r2SCAN+D3(BJ) gives 2H-NbS2 (space group P63/mmc) (under biaxial strain of +1.5% in the (0001) plane) a density of states within about 0.2 eV of the Fermi level of 0.948 states/eV per atom, an energy relative to the unstrained cell of 6.309 meV/atom and a mean in-plane stress, positive in tension of 3.586 GPa.